Computed values

At the r2SCAN+SOC level, a potassium-for-barium substitution (KBa) (13-fold site) in barium gallium silicide (Ba5GaSi2) (space group Fmmm) (1 out of 20) (remark: doubtful: it includes the strain energy of another functional's geometry) shows a ΔE_sub of 0.89 eV.
According to r2SCAN meta-GGA, GaSb (space group I-4m2) has an electronic DOS in a window of about ±0.2 eV centered on the Fermi energy of 0.366 states/eV per atom and an average Fermi velocity of 12.62 10⁵ m/s.
At the rVV10 level, niobium tungsten molybdenum sulfide (NbW2Mo2S10) (space group Cm) shows a ΔHf of -0.98 eV per atom.
According to DFT (PBEsol), CaNi4Si2 (space group I4/mcm) (remark: without LO-TO splitting) has a top zone-centre optical mode of 349 1/cm.
According to r2SCAN meta-GGA, the intermetallic Ta3Ag2 (110) surface (space group I4/mmm) (slab thickness = 4.7 Å) has a theoretical bandgap energy of 0.00 eV.
According to WC, a tin-for-aluminum substitution (SnAl) in lanthanum titanium aluminum sulfide (La3TiAlS7) (space group P6_3) (1 out of 4) (remark: doubtful: it includes the strain energy of another functional's geometry) has a ΔE_sub of 2.84 eV.
At the r2SCAN+rVV10 level, cobalt platinum germanide (CoPtGe4) (space group R-3m) shows an electronic DOS in a window of about ±0.2 eV centered on the Fermi energy of 0.232 states/eV per atom.
According to r2SCAN meta-GGA, a neutral platinum vacancy (VPt) in intermetallic PtAl3 (space group Cmcm) (32 atoms/cell) has an average nearest-neighbor outward relaxation at the defect site of -0.088 Å and a displacement d_max of the most displaced host atom of 0.158 Å.
At the HSE06 hybrid DFT level, the (11-20) facet of scandium tin bismuth nitride (Sc4SnBiN2) (space group P-6m2) (slab thickness = 5.0 Å) shows an electronic DOS in a window of about ±0.2 eV centered on the Fermi energy of 0.649 states/eV per atom.
At the HSE06 hybrid DFT level, the (100) surface of SrPtAgGa2 (space group P4/nmm) (8.8 Å film) shows a theoretical bandgap energy of 0.00 eV.
According to r2SCAN meta-GGA, intermetallic Co5Pd (space group P4/mmm) (remark: doubtful: it includes the strain energy of another functional's geometry) has a ΔHf of 0.03 eV per atom.
According to DFT (PBEsol), Zn4STe3 (space group I-42m) has a volume of 25.4 Å³/atom.